Calculated properties

CaAg2SnS4 (100) surface in I-42m, No. 121, t_film = 6.1 Å
functional: DFT-PBEsol
EA: 3.84 eV

ScZr3In3 (0001) surface in P6_3/m, No. 176, t_film = 7.3 Å
functional: PET-MAD-S 1.6 (machine-learned potential)
surface energy: 1.22 J/m²

Ca2PdPtAu2Al4 in Amm2
functional: DFT-r2SCAN
formation energy from the elements: -0.82 eV/atom

Ge4SSe3 in Cmc2_1, No. 36, 2D form, 1L
functional: DFT (LDA)
ionisation energy: 4.85 eV